formula  space group  method  remark  E_form [eV per atom]
WVS3Te  P3m1  LDA  doubtful: it includes the strain energy of another functional's geometry  -0.8
GeBi2Se2Te2  R-3m, rhombohedral  WC  doubtful: it includes the strain energy of another functional's geometry  0.0